- bare tungsten(110), MoCl5 adsorbed on a full inhibitor layer of 1,2-ethanedithiol (bound by ethanedithiol → C2H5S2* + ½ H2; 3.4 per nm²), less one molecule per cell,, lateral cell area: 1.48 nm²: rev-vdW-DF2//r²SCAN+rVV10 (remark: not checked against measurements; the inhibitors move aside, over an unknown barrier) molecular adsorption energy (negative if bound) -5.22 eV
- bare Co(0001), trimethoxy(propyl)silane adsorbed, 1.47 nm² cell: r²SCAN+rVV10 molecular adsorption energy (negative if bound) -1.50 eV
- bare copper(111), bis(cyclopentadienyl)dimethylhafnium adsorbed on a full inhibitor layer of acetic acid (bound by AcOH → C2H3O2* + ½ H2; 6.7 per nm²), less one molecule per cell,, lateral cell area: 1.48 nm²: rev-vdW-DF2//r²SCAN+rVV10 (remark: not checked against measurements) molecular adsorption energy (negative if bound) -0.47 eV
- w-CoO(0001) with a bridging OH density of 5.7 × 10¹⁴ cm⁻² (Co native oxide model), bis(ethylcyclopentadienyl)ruthenium adsorbed on a full inhibitor layer of butylphosphonic acid (bound by BuPO3H2 → PC4H10O3* + H*; 2.8 per nm²), lateral cell area: 1.40 nm²: optB88-vdW//r²SCAN+rVV10 (remark: not checked against measurements; this method nearly closes the oxide's gap) molecular adsorption energy (negative if bound) -1.30 eV
- amorphous SiO₂ surface with a Si-CH₃ density of 4.1 nm⁻², (1-ethyl-1,4-cyclohexadiene)(ethylbenzene)ruthenium adsorbed, lateral cell area: 1.45 nm²: r²SCAN+rVV10 (remark: not checked against measurements; one patch of a glass that a learned potential made; the slab may have a lower form) molecular adsorption energy (negative if bound) -0.73 eV
- bare ruthenium(0001), (tert-butylimido)tris(dimethylamido)tantalum adsorbed on a full inhibitor layer of (dimethylamino)trimethylsilane (bound by SiMe3(NMe2) → SiC5H14N* + ½ H2; 1.9 per nm²), lateral cell area: 1.57 nm²: optB88-vdW//r²SCAN+rVV10 (remark: not checked against measurements) molecular adsorption energy (negative if bound) -0.96 eV
- hydroxylated monoclinic ZrO2(-111), with 4.5 bridging OH per nm², carrying the product of O-H* + Ru(dmpd)2 → O-Ru(dmpd)* + Hdmpd, H2 adsorbed, lateral cell area: 1.33 nm²: ωB97M-V//r²SCAN+rVV10 (remark: not checked against measurements; includes a rearrangement of the surface; the precursor's own reaction is doubtful) molecular adsorption energy (negative if bound) -0.50 eV
- bare (100) face of TiN, Mo(CO)6 adsorbed on a full inhibitor layer of butylamine (bound by BuNH2 → C4H10N* + ½ H2; 5.6 per nm²), lateral cell area: 1.78 nm²: rev-vdW-DF2//r²SCAN+rVV10 (remark: not checked against measurements; its electronic state is in doubt) molecular adsorption energy (negative if bound) -0.26 eV
- bare platinum(111), H2 adsorbed on a full inhibitor layer of pyridine (bound by pyridine → C5H4N* + ½ H2; 4.2 per nm²), lateral cell area: 1.67 nm²: rev-vdW-DF2//r²SCAN+rVV10 (remark: r2SCAN+rVV10 missed its lab check on layers' densities and losses) molecular adsorption energy (negative if bound) -0.04 eV
- Si-H/NH-terminated β-Si₃N₄(0001) (6.0 and 6.0 nm⁻², respectively), tricarbonyl(trimethylenemethane)ruthenium adsorbed, lateral cell area: 1.50 nm²: rev-vdW-DF2//r²SCAN+rVV10 (remark: not checked against measurements) molecular adsorption energy (negative if bound) -0.46 eV
- amorphous HfO₂ surface with an OH density of 6.7 nm⁻², Hf(NO3)4 adsorbed on a full inhibitor layer of aniline (bound by aniline + OH* → C6H6N* + H2O; 4.2 per nm²), lateral cell area: 1.19 nm²: rev-vdW-DF2//r²SCAN+rVV10 (remark: not checked against measurements; one patch of a glass that a learned potential made) molecular adsorption energy (negative if bound) -0.44 eV
- bare Rh(111), RuO4 adsorbed, 0.99 nm² cell: rev-vdW-DF2//r²SCAN+rVV10 (remark: this method missed its lab check on desorption; a bond of the adsorbed molecule is much longer than in the gas; its electronic state is in doubt; r2SCAN+rVV10's magnetism here may be an artefact) molecular adsorption energy (negative if bound) -2.78 eV
- amorphous Al₂O₃ surface with an OH density of 7.2 nm⁻², MoO2Cl2 adsorbed on a full inhibitor layer of (dimethylamino)dimethyl(octyl)silane (bound by SiMe2(nOct)(NMe2) + H* → SiC10H23* + C2H7N; 2.7 per nm²), less one molecule per cell,, lateral cell area: 1.11 nm²: optB88-vdW//r²SCAN+rVV10 (remark: not checked against measurements; it binds more strongly between the inhibitors; one patch of a glass that a learned potential made; the slab has a lower form) molecular adsorption energy (negative if bound) -0.67 eV
- bare C54-TiSi₂(001) slab, MoCl5 adsorbed on a full inhibitor layer of ethanol (bound by EtOH → C2H5O* + H*; 5.1 per nm²), lateral cell area: 1.57 nm²: rev-vdW-DF2//r²SCAN+rVV10 (remark: not checked against measurements; the adsorbed precursor is ionized, so this holds only at about one per cell; the slab has a lower form) molecular adsorption energy (negative if bound) -1.25 eV
- bare molybdenum(110), MoF6 adsorbed on a full inhibitor layer of bis(dimethylamino)dimethylsilane (bound by SiMe2(NMe2)2 → SiC6H17N2* + ½ H2; 2.0 per nm²), lateral cell area: 1.54 nm²: optB88-vdW//r²SCAN+rVV10 (remark: not checked against measurements; the adsorbed precursor is ionized, so this holds only at about one per cell) molecular adsorption energy (negative if bound) -2.44 eV
- bare tantalum(110), bis(ethylcyclopentadienyl)ruthenium adsorbed, lateral cell area: 1.23 nm²: rev-vdW-DF2//r²SCAN+rVV10 (remark: this method missed its lab check on desorption; the adsorbed molecule has a nearly broken bond) molecular adsorption energy (negative if bound) -3.91 eV